crystal  space group  case  method  remark  result
TaTi3Si3Ge  Pmm2  -1.2% biaxial strain in the (001) plane  MACE-MPA-0 (machine-learned potential)  -  strain-induced change in total energy 1.985 meV per atom; mean biaxial stress (tension positive) -1.837 GPa
Zn5Ge  R32  +2.25% biaxial strain in the (0001) plane  PET-OMat-S (machine-learned potential)  doubtful: it relaxed to a cell whose proportions differ from the given one's by over 8%  strain-induced change in total energy 1.714 meV per atom; mean biaxial stress (tension positive) 0.743 GPa
HfN₆Ti₅  P2/m  -1.2% biaxial strain in the (001) plane  GFN1-xTB (tight binding)  -  strain-induced change in total energy 3.020 meV per atom; mean biaxial stress (tension positive) -5.018 GPa
ordered Ta₀.₅Nb₀.₅Ru  P4/mmm  +3% biaxial strain in the (100) plane, other dimensions held  PET-OMat-S (machine-learned potential)  -  strain-induced change in total energy 43.64 meV per atom; mean biaxial stress (tension positive) 13.58 GPa
FeOCl  P2/c  -1.5% uniaxial strain along [100]  LDA+U  doubtful: it includes the strain energy of another functional's geometry  strain-induced change in total energy -7.344 meV per atom
beta-N₄Sn₃  -  +1% biaxial strain in the (11-20) plane  DFT (LDA)  -  strain-induced change in total energy 1.996 meV per atom; mean biaxial stress (tension positive) 2.008 GPa
tetragonal perovskite BaO₃Ti  -  -0.75% biaxial strain in the (001) plane  rigid-ion Morse (force field)  doubtful  strain-induced change in total energy 0.997 meV per atom; mean biaxial stress (tension positive) -1.663 GPa
AlGa₂In₃P₆  Cm  +1.5% biaxial strain in the (001) plane  PET-OMAD-S (machine-learned potential)  -  strain-induced change in total energy 3.191 meV per atom; mean biaxial stress (tension positive) 1.494 GPa